Calculated properties

Compound & Space group & Theory & Result \\
\hline
B-Ta2O5 & C2/c & r2SCAN+rVV10 & magnetization M 0.00 μB/atom \\
MnNa$_{4}$O$_{4}$ & Fmm2 & r2SCAN+U & site magnetic moment (max.) 2.40 Bohr magnetons; saturation magnetisation μ_0M_s 0.00 T; energy of the lowest non-ferromagnetic order relative to the ferromagnetic state -2 meV per magnetic atom \\